DFT results

[PBEsol ΔSCF on r2SCAN+rVV10 geometries] bare hexagonal La2O3(0001) surface, surface O atom (bonded to H and 3 La; 0.4 Å above the adsorbate-free surface's top heavy atom) beside reacted acetic acid (split into C2H3O2 (on La) and H (on O)), 0.83 nm⁻² coverage (remark: its lab check passed, but had no case like this; other products may be lower; a little less sure, as it converged slowly): core-level O 1s binding energy (from the vacuum level of the adsorbate-free surface, calibrated to one measured line) = 535.99 eV
[r2SCAN + T-matrix and Boltzmann transport] zinc-blende AlAs [F-43m], F on As's site, neutral, F relaxed off the site, like an interstitial beside a vacancy, 1e20 defects/cm³, 300 K, relaxation-time approximation (remark: this method missed its lab check): phonon frequency (below which 50% of the heat is carried) = 1.5 THz, phonon mean free path (below which 50% of the heat is carried) = 360 nm
[r2SCAN] tetragonal (P42/nmc) HfO2 with Sc on 6.25% of the cation sites and compensating vacancies on 1.56% of the O sites, stress-free, one quasi-random Hf30Sc2O63 cell (remark: not checked against measurements; the tetragonal cell is distorted, and is tetragonal only on average): mean optical permittivity = 4.67
[rev-vdW-DF2] loss of one H atom from adsorbed CH3C to the Cu(111) surface, leaving CH2C* and H*: C-H distance in the transition state (breaking bond) = 1.59 Å, magnitude of the transition state's imaginary frequency (rigid slab) = 1125 cm-1, net Bader charge on the adsorbate in the transition state = -0.56 e, zero-point correction to the forward barrier = -0.16 eV
[rev-vdW-DF2] HF adsorbed on bare Ir(111), coverage 0.98 per nm², intact (remark: the same calculation in r2SCAN+rVV10 missed its lab check): adsorption energy (negative if bound) = -0.17 eV
[r2SCAN] vanadium disilicide [P6222, No. 180], B substituting for V in an off-center position (remark: not checked against measurements): formation energy relative to that of B's most stable site (extreme V-rich limit, where a native defect costs no energy) = 4.79 eV, formation energy relative to that of B's most stable site (extreme Si-rich limit, where a native defect costs no energy) = 0.50 eV, formation energy relative to that of B's most stable site (chemical potentials midway between their two extremes) = 2.26 eV
[B2GP-PLYP-D3(BJ)//ωB97X-D3(BJ)] the gas-phase dissociative electron attachment e⁻ + SiCl3(NHtBu) → SiCl3⁻ + NHtBu (remark: not checked against measurements): thermochemical threshold energy at 0 K = 1.63 eV
[DD-r2SCAN] quartz (silicon dioxide) [P3221, No. 154], defect pair of a substitutional Hf impurity at the Si site and the H interstitial, total spin moment of 1 μB in the 0 charge state and 0 μB in the -1 charge state, with a metastable structure in the 0 charge state (remark: one charge is never the lowest (negative U); such values missed their lab check): relaxation energy (charge 0, from the geometry of charge -1) = 2.02 eV, relaxation energy (charge -1, from the geometry of charge 0) = 3.28 eV
[r2SCAN] amorphous In-Zn oxide (In:Zn = 1:3), In atom (bonded to 6 O; 3.37 Å from the defect) at interstitial H (charge -1; as H on metal; nearest metals Zn at 1.6 Å, Zn at 1.9 Å, In at 2.9 Å, Zn at 3.0 Å and Zn at 3.0 Å) (remark: such values missed their lab check, which had only other elements; a learned potential made the glass; usually not the lowest form at this charge): quadrupole coupling C_Q of ¹¹⁵In = 270 MHz, field-gradient asymmetry η = 0.21
[transition-state theory on rev-vdW-DF2//r2SCAN+rVV10] clean W(110), reaction Hf(MeCp)2Me(OMe) → Hf(MeCp)2(OMe)* + Me* (Hf(MeCp)2Me(OMe) = methoxo(methyl)bis(methylcyclopentadienyl)hafnium) at a full inhibitor layer of acetic acid (bound by AcOH → C2H3O2* + ½ H2; 7.4 per nm²), less one molecule per cell,, at a gas pressure of 10 Pa, in a 1.48 nm² simulation cell (remark: not checked against measurements; from a constrained structure, not a true saddle; the inhibitors move aside, over an unknown barrier; with estimated vibrations): log10 of the rate constant of the reaction from the adsorbed state in s⁻¹ (250 °C) = -28.3
[rev-vdW-DF2 on r2SCAN+rVV10 geometries] Si40C44H60 model of a-SiC:H at 42 at% H, reaction Si-Si + H2O → Si-OH + H-Si of one molecule with one Si-Si bond, at a 2.41 Å bond chosen as representative, where the Si under attack is bound to 3 C and 1 Si and the departing Si to 3 C and 1 Si, the latter's back bonds at 100°, 104° and 118° to the bond (remark: the same calculation in r2SCAN+rVV10 missed its lab check on reaction energies; the glass is a bond-switching model): reaction energy (from the free gas and the empty glass, negative if favourable) = -0.06 eV
[ωB97M-V//ωB97X-D3(BJ)] gas-phase dissociation AlCl2(NEt2)⁻ → AlCl(NEt2) + Cl⁻ (remark: not checked against measurements): dissociation energy at 0 K = 2.21 eV
[transition-state theory on rev-vdW-DF2//r2SCAN+rVV10] amorphous Ta2O5 surface with an OH density of 4.7 nm⁻², MoO2Cl2 adsorbed on a full inhibitor layer of acetic acid (bound by AcOH + OH* → C2H3O2* + H2O; 3.9 per nm²), at a gas pressure of 10 Pa, in a 1.27 nm² simulation cell (remark: not checked against measurements; one patch of a glass that a learned potential made; the slab has a lower form; with estimated vibrations): log10 of the equilibrium fractional coverage by the intact molecule, ignoring reactions (400 °C) = -6.9
[HSE06] diamond-cubic germanium [Fd-3m, No. 227], defect pair of substitutional N and the O interstitial, most favourable atomic arrangement for each defect charge: relaxation volume (charge -1, Fermi level at the valence band top) = -6.9 Å³, relaxation volume (charge -1, Fermi level at the conduction band bottom) = -15.1 Å³, slope of the formation energy with tensile biaxial strain in the (001) plane (charge -1, Fermi level at the valence band top, minimum over orientations) = 37 meV/%, slope of the formation energy with tensile biaxial strain in the (001) plane (charge -1, Fermi level at the valence band top, maximum over orientations) = 45 meV/%, slope of the formation energy with tensile strain under uniaxial stress along [110] (charge -1, Fermi level at the valence band top, minimum over orientations) = -90 meV/%, slope of the formation energy with tensile strain under uniaxial stress along [110] (charge -1, Fermi level at the valence band top, maximum over orientations) = 127 meV/%
[PBE0-D3(BJ) on r2SCAN+rVV10 geometries] MgSiO3 (amorphous), reaction Mg-O + HF → Mg-F + H-O of one molecule with one Mg-O bond, for one 2.03 Å bond chosen for a low-energy transition state, attacked Mg bonded to 5 O, leaving O bonded to 1 Si and 2 Mg at 132° and 134° to that bond (remark: a learned potential made the glass; the molecule falls apart with no barrier; the attacked bond doesn't fully break): calculated gap of the cell at Γ (in the product) = 6.66 eV
[RPBE ΔSCF on r2SCAN+rVV10 geometries] bare RuAl (110) substrate, surface Al atom (bonded to 6 Ru and 4 Al, and to Hf of the adsorbate; 0.1 Å above the adsorbate-free surface's top heavy atom) beside intact adsorbed HfCp(NMe2)3, 1.00 nm⁻² coverage (remark: its lab check passed, but had no case like this; partly dissociated, with a bond stretched by over 18%; at best metastable, as a reacted form is lower): core-level Al 2p3/2 binding-energy shift (relative to the substrate's own line) = 0.45 eV